Computed values

According to DFT-r2SCAN, La<sub>4</sub>AuAl<sub>12</sub> (Im-3m, no. 229) has a zz component of the La electric-field-gradient tensor in its principal axis system of 7.51 ×10²¹ V/m², a (V<sub>xx</sub> − V<sub>yy</sub>)/V<sub>zz</sub> at the La site of 0.00, a modulus of the lanthanum nuclear quadrupole coupling e²Qq/h of 37.4 MHz, a highest La NQR frequency of 8.02 MHz and a zz component of the Au electric-field-gradient tensor in its principal axis system of 0.00 ×10²¹ V/m².
At the r2SCAN+U level, SrMnF5 (C2/c) shows a zz component of the Sr electric-field-gradient tensor in its principal axis system of -0.43 ×10²¹ V/m², a (V<sub>xx</sub> − V<sub>yy</sub>)/V<sub>zz</sub> at the Sr site of 0.24, a modulus of the strontium nuclear quadrupole coupling e²Qq/h of 3.16 MHz, a highest Sr NQR frequency of 0.524 MHz, a zz component of the Mn electric-field-gradient tensor in its principal axis system of -6.00 ×10²¹ V/m² and a (V<sub>xx</sub> − V<sub>yy</sub>)/V<sub>zz</sub> at the Mn site of 0.58.